DFT results

Q: What does r2SCAN+rVV10 give for a free-standing (101) film of 8 cation layers cut from polar orthorhombic (Pca21) ZrO2 (polar axis c, at +3% biaxial strain, bare) (remark: the same calculation in HSE06 missed its lab check; it may have no barrier to the lower form; only metastable; the k-mesh can miss a band edge)?
A: The IE from the bulk valence band edge (P⁺ face) is 5.86 eV and the bulk-based ionization potential (IP) of the negative polar face is 6.75 eV.

Task: estimate the one-shot HSE06 on r2SCAN+rVV10 orbitals and geometries result for a free-standing (101) film of 5 cation layers cut from tetragonal (P42/nmc) Hf0.5Zr0.5O2 (indexed on a 3.6 × 3.6 × 5.2 Å cell, Hf and Zr in alternate planes, with 3 H2O taken up on each face per 45 Å² cell) (remark: this method missed its lab check; it may have no barrier to the lower form; sensitive to the arrangement of H; only metastable; the k-mesh can miss a band edge).
Answer: ionisation potential from the bulk valence band maximum at the higher-vacuum-level face 7.21 eV and E_vac − E_VBM(bulk) on the side with the lower vacuum level 6.92 eV

Q: What does one-shot HSE06 on r2SCAN+rVV10 orbitals and geometries give for a slab model of the orthorhombic Pca21 HfO₂ (101) surface (free-standing, 8 cation layers) (polar axis along c, 4 H₂O adsorbed on each surface per 36 Å² cell) (remark: this method missed its lab check; it may have no barrier to the lower form; some molecules are loosely bound and turn easily; sensitive to the arrangement of H; only metastable; the k-mesh can miss a band edge)?
A: The IE from the bulk valence band edge (P⁺ face) is 6.23 eV and the bulk-based ionization potential (IP) of the negative polar face is 8.47 eV.